DFT results

When Co2P4Sr (I4/mmm) is calculated with r2SCAN meta-GGA, the reflectivity (450 nm) is 46 %, the reflectivity (550 nm) is 42 %, the reflectivity (633 nm) is 42 % and the reflectivity (650 nm) is 41 %.
When Co4Mn (I4/m) is calculated with r2SCAN meta-GGA, the reflectivity (450 nm) is 57 %, the reflectivity (550 nm) is 59 %, the reflectivity (633 nm) is 60 % and the reflectivity (650 nm) is 60 %.
When Ca2Pd3GaGe4 (P-4m2) is calculated with r2SCAN meta-GGA, the reflectivity (450 nm) is 41 %, the reflectivity (550 nm) is 51 %, the reflectivity (633 nm) is 60 % and the reflectivity (650 nm) is 59 %.
When SrAg2ZnIn (Imm2) is calculated with r2SCAN meta-GGA, the reflectivity (450 nm) is 69 %, the reflectivity (550 nm) is 77 %, the reflectivity (633 nm) is 76 % and the reflectivity (650 nm) is 76 %.
When AgCuMg4Pd2 (R-3m) is calculated with r2SCAN meta-GGA, the reflectivity (450 nm) is 64 %, the reflectivity (550 nm) is 57 %, the reflectivity (633 nm) is 84 % and the reflectivity (650 nm) is 86 %.
We ran r2SCAN meta-GGA on La4PdZn3 (P4/mmm) and found that its reflectivity (450 nm) is 57 %, its reflectivity (550 nm) is 57 %, its reflectivity (633 nm) is 58 % and its reflectivity (650 nm) is 58 %.
When AlMn2V (P4/mmm) is calculated with r2SCAN meta-GGA, the reflectivity (450 nm) is 52 %, the reflectivity (550 nm) is 47 %, the reflectivity (633 nm) is 45 % and the reflectivity (650 nm) is 46 %.
When Bi5LaY4 (Immm) is calculated with r2SCAN+rVV10, the reflectivity (450 nm) is 41 %, the reflectivity (550 nm) is 41 %, the reflectivity (633 nm) is 41 % and the reflectivity (650 nm) is 41 %.
When Y4AuZn2Al (R-3m) is calculated with r2SCAN meta-GGA, the reflectivity (450 nm) is 51 %, the reflectivity (550 nm) is 50 %, the reflectivity (633 nm) is 49 % and the reflectivity (650 nm) is 50 %.
We ran r2SCAN meta-GGA on AlMg2Sc3 (P-3m1) and found that its reflectivity (450 nm) is 52 %, its reflectivity (550 nm) is 58 %, its reflectivity (633 nm) is 58 % and its reflectivity (650 nm) is 58 %.
When InMg2Sn2 (Cmmm) is calculated with r2SCAN meta-GGA, the reflectivity (450 nm) is 76 %, the reflectivity (550 nm) is 71 %, the reflectivity (633 nm) is 60 % and the reflectivity (650 nm) is 61 %.
We ran r2SCAN meta-GGA on MgNi4Zn3 (P4/mmm) and found that its reflectivity (450 nm) is 43 %, its reflectivity (550 nm) is 57 %, its reflectivity (633 nm) is 63 % and its reflectivity (650 nm) is 63 %.
When La6Sn2AsSe3 (C2/m) is calculated with r2SCAN+rVV10, the reflectivity (450 nm) is 33 %, the reflectivity (550 nm) is 32 %, the reflectivity (633 nm) is 31 % and the reflectivity (650 nm) is 32 %.
When OTi4 (Pmmm) is calculated with r2SCAN meta-GGA, the reflectivity (450 nm) is 54 %, the reflectivity (550 nm) is 58 %, the reflectivity (633 nm) is 58 % and the reflectivity (650 nm) is 58 %.
We ran r2SCAN meta-GGA on CaCuGe2SiSr (Fmmm) and found that its reflectivity (450 nm) is 47 %, its reflectivity (550 nm) is 44 %, its reflectivity (633 nm) is 42 % and its reflectivity (650 nm) is 41 %.
When AuCZr3 (Cmcm) is calculated with r2SCAN meta-GGA, the reflectivity (450 nm) is 37 %, the reflectivity (550 nm) is 51 %, the reflectivity (633 nm) is 55 % and the reflectivity (650 nm) is 55 %.